cubic BN, Si substitutional on B adjacent to a Be substitutional on B, charge state 0
functional: r2SCAN
avg. Bader charge (2 B sites, 3.4 Å from defect center): 2.20 e
QTAIM charge of a single B atom 3.5 Å away from the defect centre: 2.20 e
QTAIM charge of a single B atom 3.8 Å away from the defect centre: 2.20 e

trimethylsilylated α-cristobalite SiO2(101) (2.4 OSiMe3/nm², 2.4 OH/nm²), B atom (in BH3; bonded to 3 H, and to C and Si of the surface) of reacted BH3 (turned into CH6B (with CH3 from the slab, on Si)), adsorbate coverage of 0.61 per nm²
functional: r2SCAN on r2SCAN+rVV10 geometries
remark: one of several forms of this termination; other products may be lower
net Bader charge of the boron atom in the ground state: 1.78 e
net Bader charge of the core-ionized boron atom, core-hole charge included: -0.02 e
adsorbate Bader electron gain in the core-hole state (overstates charge transfer): 1.00

MgO, F substitutional on O adjacent to a B substitutional on Mg, charge +2, atom: B with 3 O at 1.40 to 1.41 Å and 3 Mg at 2.44 Å, part of the defect
functional: r2SCAN
net Bader charge on B in the ground state: 2.33 e